{"compound": "cubic perovskite BaNbO3(111) surface", "space_group": "Pm-3m", "system": "terminated by a half layer of Nb over BaO3", "method": "r²SCAN", "surface formation energy [J/m²]": 1.6}
{"compound": "Mg2GaVN4", "space_group": "Pmn21", "system": "(010) surface, ending in Mg2N2 over GaVN", "method": "r²SCAN", "surface formation energy [J/m²]": 1.4}
{"compound": "B9 Rb4 S9(010) surface", "space_group": "P-1", "system": "terminated by Rb3S over S", "method": "r²SCAN", "surface formation energy [J/m²]": 0.1}
{"compound": "F1 Sb1 Sr1 Zn1(100) surface", "space_group": "P4/nmm", "system": "terminated by F1 Sb1 Sr1 Zn1 over F1 Sb1 Sr1 Zn1", "method": "r²SCAN", "surface formation energy [J/m²]": 0.6}
{"compound": "Sr3SiO5", "space_group": "I4/mcm", "system": "(100) surface, ending in Sr over 2 O", "method": "r²SCAN", "surface formation energy [J/m²]": 1.1}
{"compound": "ordered ZnTe0.5Se0.5(11-20) surface", "space_group": "P3m1", "system": "terminated by Zn2TeSe over Zn2TeSe", "method": "r²SCAN+rVV10", "surface formation energy [J/m²]": 0.4}
{"compound": "Co1 Fe2 Se4(20-1) surface", "space_group": "C2/m", "system": "terminated by Se over Se and Fe", "method": "r²SCAN", "surface formation energy [J/m²]": 0.1}
{"compound": "Au5 Ca1(110) surface", "space_group": "F-43m", "system": "terminated by a half layer of Au over CaAu3", "method": "r²SCAN", "surface formation energy [J/m²]": 0.9}
{"compound": "ullmannite-type IrSbS(110) surface", "system": "terminated by S over Ir", "method": "r²SCAN", "surface formation energy [J/m²]": 1.6}
{"compound": "scandium monosilicide(100) surface", "space_group": "Pnma", "system": "terminated by Sc over Si", "method": "r²SCAN", "surface formation energy [J/m²]": 1.9}
{"compound": "Zr3GeN", "space_group": "Cmcm", "system": "(100) surface, ending in Zr3GeN over Zr3GeN", "method": "r²SCAN", "surface formation energy [J/m²]": 2.2}
{"compound": "Ba2 Cd1 H6 O16 P4(011) surface", "space_group": "P21/c", "system": "terminated by BaHO2 over HO", "method": "r²SCAN", "surface formation energy [J/m²]": 0.4}
{"compound": "Bi1 Cu3 S4(001) surface", "space_group": "I-42m", "system": "terminated by a half layer of Cu over 2 S", "method": "r²SCAN", "surface formation energy [J/m²]": 0.5}
{"compound": "Bi1 O2 Tb2(103) surface", "space_group": "I4/mmm", "system": "terminated by O over Tb2Bi", "method": "r²SCAN", "surface formation energy [J/m²]": 0.9}
{"compound": "Bi1 C1 La3(100) surface", "space_group": "Pnma", "system": "terminated by La over La and C", "method": "r²SCAN+rVV10", "surface formation energy [J/m²]": 1.1}
{"compound": "γ-tellurium dioxide(010) surface", "system": "terminated by Te over O", "method": "r²SCAN", "surface formation energy [J/m²]": 0.4}
{"compound": "La1 Pt1(010) surface", "space_group": "Cmcm", "system": "terminated by La over Pt", "method": "r²SCAN", "surface formation energy [J/m²]": 0.8}
{"compound": "C15 ZrMo2", "space_group": "Fd-3m", "system": "(100) surface, ending in half a plane of Mo over Zr", "method": "r²SCAN", "surface formation energy [J/m²]": 2.8}
{"compound": "NpCl4", "space_group": "I41/amd", "system": "(100) surface, ending in Cl over NpCl2", "method": "r²SCAN+rVV10", "surface formation energy [J/m²]": 0.2}
{"compound": "Al1 Fe1 O4 Zn1(001) surface", "space_group": "Imma", "system": "terminated by a half layer of Al2O4 over Zn", "method": "r²SCAN+U", "surface formation energy [J/m²]": 2.2}
{"compound": "Ge4 La2 Pd3 Ru1(112) surface", "space_group": "P-4m2", "system": "terminated by PdGe over La2RuPdGe2", "method": "r²SCAN", "surface formation energy [J/m²]": 1.1}
{"compound": "La1 N3 Nb2(010) surface", "space_group": "Immm", "system": "terminated by La1 N3 Nb2 over La1 N3 Nb2", "method": "r²SCAN", "surface formation energy [J/m²]": 1.5}
{"compound": "Ge1 S2 Sc3(103) surface", "space_group": "Immm", "system": "terminated by Ge1 S2 Sc3 over Ge1 S2 Sc3", "method": "r²SCAN", "surface formation energy [J/m²]": 0.7}
{"compound": "Ag1 La1 O2(10-11) surface", "space_group": "P63/mmc", "system": "terminated by a half layer of La over O", "method": "r²SCAN", "surface formation energy [J/m²]": 0.8}